AcFI2, free-standing 2D crystal by r²SCAN+D4 → ionization potential 7.00 eV
(10-10) thorium nitride fluoride surface (No. 166), 3.4 Å thick film by sX-LDA → ionization potential 5.38 eV
(1 1 0) Zn2OS surface (No. 122), 7.0 Å thick film by rMS-RPBEl → ionization potential 5.79 eV
(11-20) Ru2SrO6 surface (No. 162), 5.2 Å thick film by HSE → ionization potential 5.94 eV
PtSiS (Pca21), (100) surface, 8.6 Å film by EV93 → ionization potential 4.43 eV
(0 1 0) SnZnPSb surface (No. 9), 8.4 Å thick film by GGA-PBEsol → ionization potential 4.83 eV
(11-20) SnCd2S2Se surface (No. 156), 9.9 Å thick film by WC → ionization potential 4.68 eV
La2WN4 (Fddd), (010) surface, 10.6 Å film by r²SCAN → ionization potential 4.20 eV
(10-10) caesium manganese bromide surface (No. 194), 6.5 Å thick film by HSE (remark: not the ground state) → ionization potential 5.89 eV
(11-20) Zn3Mg2STe4 surface (No. 160), 6.4 Å thick film by HSE → ionization potential 5.86 eV
Ca2MnBr6, Te substituting for Br (next to 2 Ca and 1 Mn) in a sheet, 1 in 18 by LDA → ionization potential 6.36 eV
(1 1 0) La2MgO4 surface (No. 64), 5.0 Å thick film by v2-sregTM → ionization potential 4.45 eV